DFT results

At the DD-PBE0 on HSE06 geometries level, Se on Si's site next to Zn on Si's site in diamond cubic Si in Fd-3m (charge +1, spin 1/2, about Cs symmetry, nucleus: Si with 4 Si at 2.35 to 2.36 Å, 3.8 Å from the atom with the most spin, mean of 2 alike, the higher in isotropic coupling's size of 2 such) (remark: probably depends on the cell's size; the isotropic part lacks core polarization) shows an isotropic ²⁹Si hyperfine coupling a of -4.61 MHz and an axial ²⁹Si hyperfine coupling b (A∥ = a + 2b) of -2.80 MHz.
At the HSE06 level, the S_N–Si_Al complex in wurtzite AlN (charge +1, spin 1/2, about Cs symmetry, nucleus: Si with 3 N at 1.77 to 1.78 Å and 1 S at 2.30 Å, part of the defect and with the most spin) (remark: the isotropic part lacks core polarization) shows an isotropic ²⁹Si hyperfine coupling a of -292 MHz and an axial ²⁹Si hyperfine coupling b (A∥ = a + 2b) of -44.5 MHz.
At the HSE06 level, the La_Hf–V_O complex in HfSiO₄ in #141 (charge +2, spin 1/2, about C1 symmetry, nucleus: Si with 4 O at 1.61 to 1.65 Å, 2.88 Å from the atom with the most spin) (remark: the defect's images may have set the spin's place; the isotropic part lacks core polarization) shows an isotropic ²⁹Si hyperfine coupling a of 11.7 MHz and an axial ²⁹Si hyperfine coupling b (A∥ = a + 2b) of -0.53 MHz.
According to PBEsol on HSE06 geometries, the S_O–Hᵢ complex in low quartz (SiO₂) (charge 0, spin 1/2, about C1 symmetry, nucleus: Si with 3 O at 1.60 to 1.61 Å and 1 S at 2.09 Å, 2.64 Å from the atom with the most spin) (remark: this charge is never the stable one; the isotropic part lacks core polarization) has an isotropic ²⁹Si hyperfine coupling a of -11.0 MHz and an axial ²⁹Si hyperfine coupling b (A∥ = a + 2b) of -1.46 MHz.
According to DD-PBE0 on HSE06 geometries, B on C's site next to B on Si's site in 3C-SiC in F-43m (3C polytype, charge -1, spin 1/2, about C3v symmetry, nucleus: Si with 4 C at 1.89 to 1.90 Å, 4.66 Å from the atom with the most spin, mean of 3 alike) (remark: the isotropic part lacks core polarization) has an isotropic ²⁹Si hyperfine coupling a of -26.1 MHz and an axial ²⁹Si hyperfine coupling b (A∥ = a + 2b) of -3.75 MHz.
At the DD-PBE0 on HSE06 geometries level, Bi on Si's site in β-Si3N4 in P63/m (charge 0, spin 1/2, about Cs symmetry, nucleus: Si with 4 N at 1.69 to 1.76 Å, 1.69 Å from the atom with the most spin, mean of 2 alike) (remark: this charge is never the stable one; the isotropic part lacks core polarization) shows an isotropic ²⁹Si hyperfine coupling a of 9.03 MHz and an axial ²⁹Si hyperfine coupling b (A∥ = a + 2b) of -0.94 MHz.
At the r²SCAN on HSE06 geometries level, vanadium (V, which isn't a vacancy) on Si's site in Si2N2O in Cmc21 (charge 0, spin 1/2, about C1 symmetry, nucleus: Si with 1 O at 1.62 Å and 3 N at 1.71 to 1.73 Å, 3.16 Å from the atom with the most spin) (remark: the isotropic part lacks core polarization) shows an isotropic ²⁹Si hyperfine coupling a of -28.2 MHz and an axial ²⁹Si hyperfine coupling b (A∥ = a + 2b) of -1.69 MHz.
At the PBEsol on HSE06 geometries level, the Ga_Al–Si_Al complex in α-Al₂O₃ (charge 0, spin 1/2, about C3 symmetry, nucleus: Si with 6 O at 1.81 to 1.82 Å, part of the defect, 2.9 Å from the atom with the most spin) (remark: this charge is never the stable one; the isotropic part lacks core polarization) shows an isotropic ²⁹Si hyperfine coupling a of 1.27 MHz and an axial ²⁹Si hyperfine coupling b (A∥ = a + 2b) of -0.45 MHz.
According to HSE06, the point defect Fe_Si in zinc blende SiGe (an ordered alloy, charge -2, spin 2, about Td symmetry, nucleus: Si with 4 Ge at 2.38 to 2.40 Å, 3.94 Å from the atom with the most spin, mean of 12 alike) (remark: rough, as it's sensitive to the k-mesh; the isotropic part lacks core polarization) has an isotropic ²⁹Si hyperfine coupling a of -5.24 MHz and an axial ²⁹Si hyperfine coupling b (A∥ = a + 2b) of -0.91 MHz.
At the DD-PBE0 on HSE06 geometries level, the La_Hf–Si_Hf complex in HfZrO₄ in #7 (polar orthorhombic phase, Hf and Zr in alternate (001) planes, charge 0, spin 1/2, about C1 symmetry, nucleus: Si with 4 O at 1.66 to 1.69 Å, part of the defect, 3.0 Å from the atom with the most spin) (remark: a lower, rearranged state exists; the isotropic part lacks core polarization) shows an isotropic ²⁹Si hyperfine coupling a of 12.0 MHz and an axial ²⁹Si hyperfine coupling b (A∥ = a + 2b) of -0.44 MHz.
According to PBEsol on HSE06 geometries, the Hf_Zr–Si_Zr complex in monoclinic ZrO₂ in #14 (charge -1, spin 1/2, about C1 symmetry, nucleus: Si with 3 O at 1.66 to 1.69 Å, part of the defect and with the most spin) (remark: the isotropic part lacks core polarization) has an isotropic ²⁹Si hyperfine coupling a of -1505 MHz and an axial ²⁹Si hyperfine coupling b (A∥ = a + 2b) of -53.7 MHz.